orthorhombic KCrCl<sub>3</sub> (No. 62) | PBE | formation energy -1.35 eV per atom [measured: KCrCl3 (phase not stated): formation enthalpy = -203.7 kcal/mol]
hexagonal K<sub>2</sub>LuTe<sub>2</sub>Cl (No. 194) | r²SCAN+rVV10 | net magnetic moment 0.00 μB per atom
rock-salt HgTe (Fm-3m) | r²SCAN+rVV10 | computed band gap 0.00 eV [measured: HgTe (zincblende, F-43m): band gap = 0.0 eV (298 K, zero-gap, direct)]
Li4ZnIrO6 (C2, monoclinic) | HSE06 | computed band gap 1.86 eV
RbPbF3 (Pnma) | r²SCAN | formation energy -2.68 eV per atom
monoclinic CsP<sub>2</sub>O<sub>4</sub>N (No. 8) | HSE06 | computed least direct gap 6.89 eV
HfNI (R-3m) | r²SCAN+rVV10 | formation energy -1.64 eV per atom
orthorhombic Ba<sub>5</sub>PdAlPb (No. 69) | r²SCAN | volume 40.8 Å³ per atom
cubic Cu<sub>3</sub>AsS<sub>4</sub> (No. 215) | r²SCAN | bulk modulus 80 GPa
ZnCoCr4S8 (F-43m) | r²SCAN | net magnetic moment 0.64 μB per atom
perovskite NdMnO<sub>3</sub> | r²SCAN+U (remark: 4f moments left out) | largest atomic moment 3.36 μB | magnetisation 0.77 T | lead of parallel spins over the best other order 6 meV per magnetic atom [measured: ordered moment = 4.1 μB (orthorhombic perovskite, for Mn, 2 K, A-type antiferromagnetic Mn order, neutron powder diffraction)]
rhombohedral Fe<sub>3</sub>Cr<sub>3</sub>S<sub>8</sub> (No. 166) | r²SCAN | largest atomic moment 3.31 μB | magnetisation 0.20 T | size of the spin polarisation at Fermi level 47 % | lead of parallel spins over the best other order -154 meV per magnetic atom
hexagonal KBiCl<sub>2</sub>F<sub>6</sub> (No. 194) | G0W0@HSE06 | least direct gap by G0W0 from HSE06 5.98 eV | excess of the least direct gap over the band gap by G0W0 from HSE06 0.00 eV
CaCoSi<sub>2</sub>O<sub>6</sub> pyroxene, double counting: following, kelvin: 600 | PBEsol+DMFT at 600 K, paramagnetic | gap of the paramagnet by DMFT 4.6 eV | paramagnet's largest lasting local moment along one axis by DMFT 2.9 μB | largest instantaneous local moment along one axis by DMFT 2.90 μB
MnFe2Cl7 (P-1) | r²SCAN+rVV10 | formation energy -1.31 eV per atom
KFe3O4 (I-42d) | r²SCAN+U | volume 19.1 Å³ per atom
orthorhombic Cr<sub>3</sub>MnB<sub>2</sub> (No. 42) | r²SCAN | formation energy -0.23 eV per atom
orthorhombic PdSeS (No. 19) | r²SCAN+rVV10 | density 5.86 g/cm³ | energy above competing phases 14 meV/atom | cohesive energy 3.73 eV/atom
orthorhombic LaFePt<sub>4</sub> (No. 65) | r²SCAN | largest atomic moment 3.32 μB | magnetisation 0.40 T | size of the spin polarisation at Fermi level 23 % | lead of parallel spins over the best other order 30 meV per magnetic atom
β-SnF<sub>2</sub> | HSE06 | computed band gap 4.23 eV
CrAs2O7 (P21/c) | r²SCAN+U | capacity on filling it with Li 84 mAh/g | mean voltage of filling it with Li 4.58 V
triclinic TcP<sub>4</sub> (No. 2) | r²SCAN | density 4.62 g/cm³ | energy above competing phases 7 meV/atom | cohesive energy 4.45 eV/atom [measured: TcP4 (r (orthorhombic), Pbca): density = 4.75 g/cm³ (298 K, X-ray density)]
half-Heusler MnNiSb (No. 216), double counting: fixed, kelvin: 600 | PBEsol+DMFT at 600 K with a fixed double counting, paramagnetic | paramagnet's gap by DMFT 0.0 eV | paramagnet's largest lasting local moment along one axis by DMFT 3.7 μB | largest instantaneous local moment along one axis by DMFT 3.85 μB [measured: MnNiSb (C1_b half-Heusler, F-43m): band gap = 0 eV (metallic, no gap)]
Na5FeS4 (P21/m) | r²SCAN | volume 22.1 Å³ per atom